Computed values

[BLYP] trigonal strontium magnesium copper silicide (SrMgCu2Si2) in P-3m1, Ag at the Mg position, 1 in every 4 substituted (remark: doubtful: it includes the strain energy of another functional's geometry): ΔE_sub = 1.18 eV